With HSE06 + one-dimensional multiphonon theory, we obtain for a substitutional Cu impurity at the Si site in 3C-SiC (net spin 2 μB at charge -1 and 1 μB at charge -2) (remark: the spin is unsure; from an extrapolated curve; such values missed their lab check badly, and real capture can be far faster) a direct multiphonon capture cross-section at 300 K (electron capture at charge -1) of 2.3e-16 cm², a direct multiphonon capture cross-section at 150 K (electron capture at charge -1) of 7.5e-17 cm², a direct multiphonon capture cross-section at 450 K (electron capture at charge -1) of 3.5e-16 cm², a direct multiphonon capture coefficient at 300 K (electron capture at charge -1) of 4.8e-09 cm³/s and an activation energy of the capture cross-section near 300 K (electron capture at charge -1) of 0.03 eV. With r2SCAN + one-dimensional multiphonon theory with HSE06 coupling, we obtain for a complex of a substitutional N impurity at the O site and a substitutional N impurity at the O site in m-HfO₂ (on the O site with 3 Hf neighbours at a mean 2.08 Å and the O site with 3 Hf neighbours at a mean 2.08 Å, net spin 1 μB at charge +3 and 2 μB at charge +2, in a metastable form at charge +2) (remark: it has rearranged away from the named sites; other routes probably dominate; such values missed their lab check badly, and real capture can be far faster) a direct multiphonon capture cross-section at 300 K (electron capture at charge +3) of 2.6e-21 cm².